DFT results

## GaF3 bulk (space group R-3c), etch reaction GaF3(s) + 3 CH3OH(g) → Ga(OCH3)3(g) + 3 HF(g)
HSE06-D3(BJ)//r²SCAN+rVV10 results
remark: only r2SCAN+rVV10 has a lab check's verdict
energy change of the overall reaction per etched atom: 3.31 eV

## ZnCl2 bulk (space group Pna21), etch reaction ZnCl2(s) + PMe3(g) → ZnCl2(PMe3)(g)
RPBE//r²SCAN+rVV10 results
remark: only r2SCAN+rVV10 has a lab check's verdict
energy change of the overall reaction per etched atom: -0.29 eV